Simulation summary

With DFT (r2SCAN), we obtain for a Pb(Ga) center (site 5 of 5) in Ga₅AlN₆ (P3m1) (1 out of 20) an energy of substitution of 4.93 eV.
With DFT (r2SCAN), we obtain for a Si(Al) center in AlB₂P₃ (Cmc2₁) (1 out of 12) (remark: doubtful: it includes the strain energy of another functional's geometry) an energy of substitution of 1.65 eV.
With PET-OMAD-S (machine-learned potential), we obtain for a Sb(Sn) center in ordered Sn₀.₅Si₀.₅O₂ (Cmmm) (1 out of 4) an energy of substitution of 2.05 eV.
Calculations on Sn substituting for Al (4-fold site) in sillimanite (Al2SiO5) (Pnma) (1 in 8) with revPBE+D3(BJ) (remark: doubtful: it includes the strain energy of another functional's geometry) yield an energy of substitution of 6.44 eV.
Calculations on an Al(Li) center in LiMg₃Ag₄ (Im3̄m) (1 out of 4) with SevenNet-0 (machine-learned potential) yield an energy of substitution of 0.34 eV.
Calculations on Li substituting for Mg in MgAl2TiO6 (P-3m1) (1 in 4) with DFT (r2SCAN) (remark: doubtful: it includes the strain energy of another functional's geometry) yield an energy of substitution of 4.48 eV.
Calculations on Al substituting for Sn in A15 Nb3Sn (Pm-3n) (1 in 8) with PET-MAD-S 1.6 (machine-learned potential) yield an energy of substitution of -0.07 eV.
With DFT-PBEsol, we obtain for a H(O) center in scheelite-type CaSeO₄ (1 out of 16) an energy of substitution of 3.17 eV.
Calculations on a Fe(Nb) center in NbMoSe₃Te (P3m1) (1 out of 4) with r2SCAN+rVV10 yield an energy of substitution of 1.75 eV.
Calculations on a Cu(Pd) center in PdSe (P3̄m1) (1 out of 18) with SevenNet-0 (machine-learned potential) yield an energy of substitution of 0.43 eV.
Calculations on Fe substituting for Mo (site 1 of 3) in Mo2S3Se (P-6m2) (1 in 12) with MACE-MPA-0+D3(BJ) (machine-learned potential) yield an energy of substitution of 2.09 eV.
Calculations on a Pb(Al) center (site 1 of 3) in ordered In₀.₄Al₀.₆Sb (Cm) (1 out of 9) with DFT-PBEsol (remark: doubtful: it includes the strain energy of another functional's geometry) yield an energy of substitution of 0.92 eV.